Simulation summary

We ran r2SCAN on Sc₄AsTeSe₃ [P1̄] (P1̄ ordering, 39% unlike pairs) and found that its mean atomic volume is 23.5 A^3/atom.